Simulation summary

Formula & Space group & System & Method & d$_{min}$(O–Si) at the defect [Å] \\
\hline
alpha-quartz SiO$_{2}$ & P3$_{2}$21 & O$_{\mathrm{i}}$–Sn$_{\mathrm{Si}}$ complex, charge state -2, C1 symmetry & PBEsol at r2SCAN's lattice & 1.782 \\